Computed values

formula, symmetry, system, method, remark, result
isolated Kr⁰–Tl⁰ atom pair, -, "lowest electronic state found, relative to the separated-atom limit", scalar-relativistic r2SCAN, "not checked against measurements; lacks spin-orbit coupling, which matters here", interaction energy (1.8 Å apart) 12.79 eV; interaction energy (2 Å apart) 6.486 eV; interaction energy (2.2 Å apart) 3.281 eV; interaction energy (2.4 Å apart) 1.624 eV; interaction energy (2.6 Å apart) 0.768 eV; interaction energy (2.8 Å apart) 0.332 eV
"the aqueous cleavage of the Sn-O bond of Sn(OH)3-OGa(OH)2(H2O) (a cluster model of an oxide of In, Ga, Zn or Sn, such as IGZO or ITO) by H3PO4", -, "3 further explicit waters, etchant at 1 mol/L, a path on which the metal first binds the new group", r2SCAN-D4/SMD//B3LYP-D4, "this method missed its lab check; includes the metal's uptake of water; the metal may hold too few waters; forms with a further bridge, which can be much lower, were left out", "Gibbs energy of the reactant complex relative to the separated reactants (25 °C) -50.0 kJ/mol; Gibbs energy of the first transition state relative to the separated reactants (Sn-O forms, 25 °C) -47.0 kJ/mol; Gibbs energy of the first intermediate relative to the separated reactants (with the bond whole and a new group other than water on the metal, 25 °C) -70.4 kJ/mol; Gibbs energy of the second transition state relative to the separated reactants (2 H transfers, 25 °C) -73.3 kJ/mol; Gibbs energy of the second intermediate relative to the separated reactants (with the bond whole and a new group other than water on the metal, 25 °C) -106.9 kJ/mol; Gibbs energy of the third transition state relative to the separated reactants (Sn-O forms, 25 °C) -80.7 kJ/mol"
MnP-type nickel monosilicide, #62, "B replacing Si adjacent to a missing Si atom, in the energetically most favorable arrangement on its migration route", RPBE, a rival form or path lies close; not checked against measurements, lowest principal value of the elastic dipole (positive if it expands the crystal) -17.0 eV; middle principal value of the elastic dipole (positive if it expands the crystal) -11.7 eV; highest principal value of the elastic dipole (positive if it expands the crystal) -5.5 eV
NiSi₂ (nickel disilicide), #225, missing Si atom, PBEsol + defect scattering theory, not checked against measurements; the real crystal may never be dilute in its defects, residual resistivity in the dilute limit 12.3 μΩ cm per at.%
F⁻ production by DEA to gas-phase OF₂ with OF as the neutral fragment, -, -, r2SCAN-D4//ωB97X-D3(BJ), not checked against measurements, thermochemical threshold energy at 0 K -1.59 eV
baddeleyite-type hafnium oxide, -, Cu replacing Hf, HSE06, the carriers may be the host's own; a charge may not be stable; this method missed its lab check, highest stable charge 3 e
gaseous AlMe2(NHtBu), -, name: (tert-butylamido)dimethylaluminium, ωB97M-V without VV10//ωB97X-D3(BJ), -, dipole moment 0.61 D
beta-gallium oxide, -, "interstitial C atom, N↑ − N↓ equivalent to 0 μB at q = +4 and 1 μB at q = +3", HSE06 + one-dimensional multiphonon theory, "one charge is never the lowest (negative U); from an extrapolated curve; near or past the s-wave limit, so it only shows fast capture; such values missed their lab check badly, and real capture can be far faster", direct multiphonon capture cross-section at 300 K (electron capture at charge +4) 8.3e-13 cm²; direct multiphonon capture cross-section at 150 K (electron capture at charge +4) 1.2e-12 cm²; direct multiphonon capture cross-section at 450 K (electron capture at charge +4) 6.7e-13 cm²; direct multiphonon capture coefficient at 300 K (electron capture at charge +4) 1.9e-05 cm³/s; activation energy of the capture cross-section near 300 K (electron capture at charge +4) -0.01 eV
the reactant complex of the gas-phase ligand exchange TiF4 + AlH(CH3)2 → TiHF3 + Al(CH3)2F, -, singlet, PBE0-D3(BJ)//ωB97X-D3(BJ), not checked against measurements, enthalpy at 298 K relative to the separated reactants -54.9 kJ/mol
amorphous SiO₂ film on a β-Ga₂O₃(-201) substrate, -, Ga atom (bonded to 4 O at 1.81 to 1.94 Å; 0.6 Å into the β-Ga2O3 from the interface) in a stack, PBEsol ΔSCF on HSE06 geometries, atoms' shifts narrowly missed their lab check; one small model of the interface, core-level Ga 2p binding-energy shift (relative to the mean line inside the β-Ga2O3) 0.20 eV; initial-state part of the Ga 2p shift (relative to the mean line inside the β-Ga2O3) 0.15 eV; final-state (screening) part of the Ga 2p shift (relative to the mean line inside the β-Ga2O3) 0.05 eV
reactant complex of the gas-phase reaction Hf(CH3)2Cp2 + SiF(OH)(OSiH3)2 → Hf(OSiF(OSiH3)2)(CH3)2Cp + CpH, -, singlet; second reactant: a molecular model of a silanol beside a fluoride; surface modeled: silica, ωB97X-D3(BJ), -, H-C distance (bond that the reaction forms) 2.98 Å; H-C Mayer bond order (bond that the reaction forms) 0.00
aqueous ligand substitution [TeO(OH)₅]⁻ + C₂H₄O₂ → [TeO(C₂H₃O₂)(OH)₄]⁻ + H₂O, -, "ligand, in any protonation state: acetate", PBE0-D3(BJ)/SMD//B3LYP-D4 with no outer waters, "not checked against measurements, and ωB97M-V/SMD's mean absolute error on binding constants is 8.1 log units", log10 of the equilibrium constant at 25 °C -0.3
fluorine-passivated Si(100)-2×1 surface with a single F on every dimer atom, -, "Si atom (in Cl2HSi; bonded to H and 2 Cl, and to F of the surface) of reacted SiHCl3 (split into Cl2FHSi (with F from the slab, with no bond to the surface) and Cl (on Si)), at a coverage of 0.85/nm²", r2SCAN on r2SCAN+rVV10 geometries, other products may be lower, "Bader charge of Si (ground state) 2.93 e; Bader charge of Si (with the core hole, counting its charge) 2.53 e; adsorbate's gain of Bader electrons with the core hole (which overstates the charge transfer) 0.21"
amorphous Al₂O₃ with 7.2 OH per 100 Å² of surface, -, "reaction O-H* + SiCl4 → O-SiCl3* + HCl, cell footprint 1.11 nm², gas pressure set to 10 Pa", transition-state theory on HSE06-D3(BJ)//r2SCAN+rVV10, r2SCAN+rVV10 missed its lab check on sticking probabilities; a higher saddle may lie on the way; one patch of a glass that a learned potential made; other bonds change too; the slab has a lower form, log10 of the reverse rate constant in s⁻¹ (250 °C) 3.1; log10 of the reaction probability per collision (250 °C) 0.0
dipolar dissociation (DD) channel e⁻ + RuOBr₂ → Br⁻ + [RuOBr]⁺ + e⁻ (gas phase), -, -, PBE0-D3(BJ)//ωB97X-D3(BJ), not checked against measurements; a ground state's spin is unsure, thermochemical threshold energy at 0 K 8.84 eV
β-silicon nitride, -, "C replacing N, 3-fold Si-coordinated N site, mean distance 1.74 Å, total magnetic moment 1 μB for q = 0 and 0 μB for q = -1, metastable configuration for q = 0", HISS, such values missed their lab check, emission width at 0 K (electron capture at charge 0) 0.66 eV; emission width at 0 K (hole capture at charge -1) 0.66 eV